* Al4ZnAs4S (R3m), +2.4% equibiaxial strain in (0001), other strain components zero: HISS computed lowest direct bandgap 2.557 eV
* RbCsGaF5 (rubidium cesium gallium fluoride) (Pmmm): r²SCAN lowest optical phonon frequency at Γ (imaginary shown as negative) 53.91 cm-1, mean electronic dielectric constant ε∞ 1.992, directionally averaged long-wavelength refractive index 1.411
* MgHg3Te4 (magnesium mercury telluride) (P-43m): r²SCAN atomic volume 35.1 Å³/atom
* HfZr2O6 (hafnium zirconium oxide) (P-31m): PBEsol (remark: without LO-TO splitting) highest optical phonon frequency at Γ 728 cm-1
* BaSr3Ni4Si4 (I4mm), +2.25% biaxial strain in the (100) plane, other dimensions held: HSEsol density of electronic states g(E) within roughly 0.4 eV on either side of the Fermi level 0.526 states/eV per atom, ΔE vs. the undeformed cell 5.924 meV per atom, average in-plane stress (tensile positive) 1.558 GPa
* CaWO4 (I41/a), +2.25% shear strain between [110] and [001]: r²SCAN ΔE vs. the undeformed cell 0.699 meV per atom, stress in shear 0.766 GPa
* 1T-hafnium(IV) sulfide: r2SCAN+D3(BJ) atomic volume 22.2 Å³/atom
* TiFeNiAl intermetallic (F-43m), +4.5% equibiaxial strain in (001): HSE06 (remark: doubtful) computed band-gap energy 0.00 eV
* VIr3 (Pm-3m): LDA density of electronic states g(E) within roughly 0.2 eV on either side of the Fermi level 0.567 states/eV per atom, Fermi-surface average of vF 4.679 10⁵ m/s
* TiMo2Ru3 (P4/mmm): r²SCAN atomic volume 14.5 Å³/atom
* SrPdH2 (R-3m): r²SCAN lowest optical phonon frequency at Γ (imaginary shown as negative) 92.10 cm-1
* In2GaN3 (P-3m1): PBEsol computed lowest direct bandgap 0.630 eV
* SrPdH6 (strontium palladium hydride) (R-3m), uniaxial strain ∥ [0001]: -2.25%: LDA computed band-gap energy 1.66 eV
* Ti2HfSSe5 (P3m1), using the HfSn2SSe5 cell parameters: mBEEF computed band-gap energy 0.42 eV
* Cd2Zr3O8 (cadmium zirconium oxide) (C2/m), -2.4% [001] uniaxial strain, lateral dimensions fixed: PET-MAD-S 1.6 (machine-learned potential) ΔE vs. the undeformed cell 6.652 meV per atom, axial stress under uniaxial loading (tensile positive) -6.256 GPa
* Mg4STe3 (Amm2): PBEsol atomic volume 30.3 Å³/atom